* gaseous HfH(NMe2)3, name: tris(dimethylamido)hydridohafnium: G0W0@ωB97X-D3(BJ)//ωB97X-D3(BJ) (remark: not checked against measurements) binding energy of occupied level 1, counted from the highest, with levels of like energy grouped 8.4 eV, binding energy of occupied level 2, counted from the highest, with levels of like energy grouped 9.6 eV, binding energy of occupied level 3, counted from the highest, with levels of like energy grouped 11.2 eV, binding energy of occupied level 4, counted from the highest, with levels of like energy grouped 13.1 eV, binding energy of occupied level 5, counted from the highest, with levels of like energy grouped 13.8 eV, binding energy of occupied level 6, counted from the highest, with levels of like energy grouped 15.0 eV
* gaseous c-Si5H10, name: cyclopentasilane: G0W0@ωB97X-D3(BJ)//ωB97X-D3(BJ) binding energy of occupied level 1, counted from the highest, with levels of like energy grouped 9.6 eV, binding energy of occupied level 2, counted from the highest, with levels of like energy grouped 9.8 eV, binding energy of occupied level 3, counted from the highest, with levels of like energy grouped 10.6 eV, binding energy of occupied level 4, counted from the highest, with levels of like energy grouped 11.9 eV, binding energy of occupied level 5, counted from the highest, with levels of like energy grouped 12.6 eV, binding energy of occupied level 6, counted from the highest, with levels of like energy grouped 12.9 eV
* gaseous TaCl2(NH2), name: amidodichlorotantalum: G0W0@ωB97X-D3(BJ)//ωB97X-D3(BJ) (remark: not checked against measurements; a ground state's spin is unsure; spin-contaminated) binding energy of occupied level 1, counted from the highest, with levels of like energy grouped 7.3 eV, binding energy of occupied level 2, counted from the highest, with levels of like energy grouped 10.8 eV, binding energy of occupied level 3, counted from the highest, with levels of like energy grouped 12.3 eV, binding energy of occupied level 4, counted from the highest, with levels of like energy grouped 13.2 eV, binding energy of occupied level 5, counted from the highest, with levels of like energy grouped 13.8 eV, binding energy of occupied level 6, counted from the highest, with levels of like energy grouped 14.7 eV
* gaseous MoCp(CO)3, name: tricarbonyl(cyclopentadienyl)molybdenum: G0W0@ωB97X-D3(BJ)//ωB97X-D3(BJ) (remark: not checked against measurements) binding energy of occupied level 1, counted from the highest, with levels of like energy grouped 7.7 eV, binding energy of occupied level 2, counted from the highest, with levels of like energy grouped 8.0 eV, binding energy of occupied level 3, counted from the highest, with levels of like energy grouped 9.8 eV, binding energy of occupied level 4, counted from the highest, with levels of like energy grouped 10.1 eV, binding energy of occupied level 5, counted from the highest, with levels of like energy grouped 13.3 eV, binding energy of occupied level 6, counted from the highest, with levels of like energy grouped 13.7 eV
* gaseous SbCl2Br, name: bromodichloroantimony: G0W0@ωB97X-D3(BJ)//ωB97X-D3(BJ) binding energy of occupied level 1, counted from the highest, with levels of like energy grouped 10.4 eV
* gaseous GaMeCl2, name: dichloro(methyl)gallium: G0W0@ωB97X-D3(BJ)//ωB97X-D3(BJ) binding energy of occupied level 1, counted from the highest, with levels of like energy grouped 11.3 eV
* gaseous Fe(C2Me2)(CO)4, name: (2-butyne)tetracarbonyliron: G0W0@ωB97X-D3(BJ)//ωB97X-D3(BJ) (remark: not checked against measurements) binding energy of occupied level 1, counted from the highest, with levels of like energy grouped 7.8 eV, binding energy of occupied level 2, counted from the highest, with levels of like energy grouped 8.0 eV, binding energy of occupied level 3, counted from the highest, with levels of like energy grouped 8.3 eV, binding energy of occupied level 4, counted from the highest, with levels of like energy grouped 9.0 eV, binding energy of occupied level 5, counted from the highest, with levels of like energy grouped 10.0 eV, binding energy of occupied level 6, counted from the highest, with levels of like energy grouped 10.4 eV
* gaseous MoOClI, name: chloroiodooxomolybdenum: G0W0@ωB97X-D3(BJ)//ωB97X-D3(BJ) (remark: not checked against measurements) binding energy of occupied level 1, counted from the highest, with levels of like energy grouped 9.1 eV, binding energy of occupied level 2, counted from the highest, with levels of like energy grouped 9.9 eV, binding energy of occupied level 3, counted from the highest, with levels of like energy grouped 10.3 eV, binding energy of occupied level 4, counted from the highest, with levels of like energy grouped 10.4 eV, binding energy of occupied level 5, counted from the highest, with levels of like energy grouped 11.2 eV, binding energy of occupied level 6, counted from the highest, with levels of like energy grouped 11.4 eV
* gaseous SbCl3(py), name: trichloro(pyridine)antimony: G0W0@ωB97X-D3(BJ)//ωB97X-D3(BJ) binding energy of occupied level 1, counted from the highest, with levels of like energy grouped 9.6 eV
* gaseous P(vinyl)3, name: trivinylphosphine: G0W0@ωB97X-D3(BJ)//ωB97X-D3(BJ) binding energy of occupied level 1, counted from the highest, with levels of like energy grouped 8.4 eV, binding energy of occupied level 2, counted from the highest, with levels of like energy grouped 9.9 eV, binding energy of occupied level 3, counted from the highest, with levels of like energy grouped 10.5 eV, binding energy of occupied level 4, counted from the highest, with levels of like energy grouped 11.3 eV, binding energy of occupied level 5, counted from the highest, with levels of like energy grouped 11.7 eV, binding energy of occupied level 6, counted from the highest, with levels of like energy grouped 12.1 eV
* gaseous NbMe, name: methylniobium: G0W0@ωB97X-D3(BJ)//ωB97X-D3(BJ) (remark: not checked against measurements) binding energy of occupied level 1, counted from the highest, with levels of like energy grouped 6.8 eV, binding energy of occupied level 2, counted from the highest, with levels of like energy grouped 6.8 eV, binding energy of occupied level 3, counted from the highest, with levels of like energy grouped 7.2 eV, binding energy of occupied level 4, counted from the highest, with levels of like energy grouped 9.3 eV, binding energy of occupied level 5, counted from the highest, with levels of like energy grouped 9.6 eV, binding energy of occupied level 6, counted from the highest, with levels of like energy grouped 13.3 eV
* gaseous Cu(O2CH)2, name: bis(formato)copper: G0W0@ωB97X-D3(BJ)//ωB97X-D3(BJ) (remark: not checked against measurements) binding energy of occupied level 1, counted from the highest, with levels of like energy grouped 10.8 eV, binding energy of occupied level 2, counted from the highest, with levels of like energy grouped 11.5 eV, binding energy of occupied level 3, counted from the highest, with levels of like energy grouped 11.7 eV, binding energy of occupied level 4, counted from the highest, with levels of like energy grouped 11.9 eV, binding energy of occupied level 5, counted from the highest, with levels of like energy grouped 12.2 eV, binding energy of occupied level 6, counted from the highest, with levels of like energy grouped 12.3 eV